| Crystal | System | Method | Remark | Shortest bond length Mo-Mo [Å] | Longest bond length Mo-Mo [Å] | Bond length Mo-C (to the adsorbate) [Å] | Bond length Mo-Al (to the adsorbate) [Å] |
|---|---|---|---|---|---|---|---|
| bare Mo(110) | surface Mo atom (bonded to 10 Mo, and to C and Al of the adsorbate; 0.2 Å above the adsorbate-free surface's top heavy atom) beside the adsorbed product of the step AlMe3 → AlMe2* + Me*, coverage 0.89 per nm² | r2SCAN+rVV10 | the product may have lower forms | 2.73 | 3.22 | 2.40 | 2.77 |